Computed values

Within transition-state theory on rev-vdW-DF2//r2SCAN+rVV10, the reaction [C2H5O]* + HfCl4 → Cl* + [C2H5O]HfCl3 at a full inhibitor layer of ethanol (bound by EtOH → C2H5O* + ½ H2; 6.7 per nm²), less one molecule per cell, on TiN (100), bare (1.78 nm² periodic slab, gas held at 10 Pa) (remark: not checked against measurements; from a constrained structure, not a true saddle; in the adsorbed product the ligand only bridges to the surface; the constraint may raise the top; the products lie above the transition state; with estimated vibrations) is found to have a log k$_{b}$ (base 10, backward reaction, s⁻¹) at 250 °C of 2.3.
Within r2SCAN-D4//ωB97X-D3(BJ), gas-phase dissociative attachment (e + Si(NCO)$_{2}$ → NCO⁻ + Si(NCO)) (remark: not checked against measurements) is found to have a thermochemical onset at 0 K of 1.26 eV.
Within r2SCAN + SOC, La3Pt4 [R-3] (r2SCAN structure) is found to have a ρ₀λ product along a (constant mean free path approximation) of 43.2 ×10⁻¹⁶ Ω m², a (ρ₀λ)_c, constant mean free path of 21.1 ×10⁻¹⁶ Ω m² and a resistivity-mean free path product ρλ in the constant-λ approximation (from the orientationally averaged conductivity) of 32.0 ×10⁻¹⁶ Ω m².
H_i point defect near the interface of a-Al$_{2}$O$_{3}$ on a-SiO$_{2}$ (host a-SiO$_{2}$, depth from interface 2: 0.3 Å, bonded neighbors: 1 O at q = +1, 1 Al at q = -1) was studied in hybrid DFT (HSE06) (remark: one site in one model; the H stays a proton, with its electrons on the stack's own atoms), where its net magnetic moment (spin only) in charge state 0 equals 1 μB, its shortest interatomic distance from the H atom to a bonded neighbour, O, charge state 0 equals 0.970 Å, its q$_{IAO}$(H), charge state 0 equals 0.39 e and its largest atomic Hirshfeld spin population, on Si, charge state 0 equals 0.69 μB.
gaseous Sn(vinyl)3 (name: trivinyltin) was studied in binary-encounter-Bethe (BEB) theory on Hartree-Fock orbitals with an ωB97M-V threshold (remark: not checked against measurements), where its peak total electron-impact ionisation cross-section equals 18.8 Å² and its E(σ$_{max}$) for electron-impact ionization equals 67 eV.
Within r2SCAN+rVV10//rev-vdW-DF2, RuO$_{3}$ on I-precovered Ru(0001) (5.9 I/nm²) (1.02 nm² of surface per periodic cell) (remark: the same calculation in rev-vdW-DF2 missed its lab check on clean surfaces) is found to have an adsorption energy (negative values indicate binding) of -3.23 eV and a coverage-induced change in adsorption energy from the clean surface (positive if weaker) of 2.37 eV.
Within rev-vdW-DF2//r2SCAN+rVV10, the etch step (*C)2SiH2 + H(g) → (*C)SiH3 + *C• (H• breaking the Si-C back bond, from the Si side; once the site has reacted with 1 H2) on 4H-SiC(0001) with a monolayer of H (one on each outermost Si atom) (computational cell spanning 0.98 nm² in the surface plane) (remark: r2SCAN+rVV10 missed its lab check on barriers; a lower path may exist; on the hexagonally stacked one of this polytype's two terraces; other bonds change too; semilocal DFT tends to lower or remove radicals' barriers) is found to have a back-reaction barrier of 0.35 eV.
Within r2SCAN-D4//ωB97X-D3(BJ), the gas-phase dissociative electron attachment e⁻ + ZrCl4(SMe2) → ZrCl3(SMe2) + Cl⁻ (remark: not checked against measurements) is found to have a thermochemical onset at 0 K of 1.18 eV.
Within DFT (r2SCAN), an In atom (neighbours O at 2.13, 2.16, 2.17 and 2.17 Å; nearest metal Ga at 3.03 Å; 2.0 Å from the defect) with the most spin in its sphere at an O vacancy (charge +1; the missing O was bonded to 2 In and 2 Zn; nearest metals In at 2.0 Å, Zn at 2.1 Å, Zn at 2.3 Å, In at 2.8 Å and Zn at 3.2 Å) in a-InGaZnO (In:Ga:Zn = 1:3:2) (remark: not checked against measurements; a learned potential made the glass; this method's Ga and In couplings were 30 to 70% too small in two measured radicals; the isotropic part lacks core polarization; this form is never the stable one in HSE06) is found to have an A$_{iso}$(¹¹⁵In) of 3622 MHz, a weakest principal hyperfine coupling to the indium-115 nucleus of 3548 MHz, a principal hyperfine parameter A$_{ii}$ of ¹¹⁵In (second largest in magnitude) of 3549 MHz and a ¹¹⁵In hyperfine coupling tensor principal component (largest in magnitude) of 3768 MHz.
A Ga atom (neighbours O at 1.87, 1.94, 1.94, 1.97, 2.14 and 2.32 Å; nearest metal Ga at 2.90 Å; 4.03 Å from the defect) at interstitial H (charge 0; as a hydroxyl; nearest metals Ga at 2.1 Å, Ga at 2.4 Å, Zn at 2.4 Å, Ga at 2.6 Å and Ga at 3.3 Å) in a-InGaZnO (In:Ga:Zn = 1:4:1) was studied in DFT (r2SCAN) (remark: a learned potential made the glass; it may ionize in a larger cell; this form is never the stable one in HSE06), where its s-projected atomic spin population (PAW sphere) equals 0.004 electrons, its n$_{p}$↑ − n$_{p}$↓ within the atomic PAW sphere equals 0.002 electrons and its on-site d spin population (PAW sphere) equals 0.000 electrons.
An F atom (in F2Si; bonded to Si; one of 2 alike) of reacted SiF2 (turned into F2HOSi (with OH from the slab, on Si)) on α-cristobalite SiO$_{2}$(101) surface with 4.9 single silanol groups per nm² (surface concentration Γ = 0.61 nm⁻²) was studied in r2SCAN ΔSCF on r2SCAN+rVV10 geometries (remark: its lab check passed, but had no case like this; other products may be lower), where its F 1s BE (vs. E$_{vac}$ of the adsorbate-free surface, one-point calibration to experiment) equals 692.42 eV.
gaseous Zr(tBu)Cl3 (name: (tert-butyl)trichlorozirconium) was studied in binary-encounter-Bethe (BEB) theory on Hartree-Fock orbitals with an ωB97M-V threshold (remark: not checked against measurements; Hartree-Fock's electronic state may differ from DFT's), where its electron-impact TICS at 70 eV equals 22.9 Å², its electron-impact TICS at 100 eV equals 22.3 Å², its electron-impact TICS at 200 eV equals 17.6 Å², its electron-impact TICS at 500 eV equals 10.2 Å² and its electron-impact TICS at 1000 eV equals 6.18 Å².